Calculated properties

compound	symmetry	theory	remark	bulk modulus [GPa]
hexagonal Au3Zn	P6_3/mmc	PBEsol	-	160
Sn4Se5	I4/m	PBEsol	-	46
orthorhombic Y3PS2	Immm	r2SCAN	-	95
orthorhombic Eu2Rh4AsP3	Amm2	PBEsol	-	144
tetragonal MoFe3	I4/mmm	PBEsol	doubtful	253
tetragonal Na2MgSnSe4	I-4	MACE-MPA-0 (machine-learned potential)	doubtful: it relaxed to a cell whose proportions differ from the given one's by over 8%	25
hexagonal ZrNbVN3	P6_322	PBEsol	-	290
monoclinic MgBeSe2	Cm	PET-OMat-S (machine-learned potential)	-	56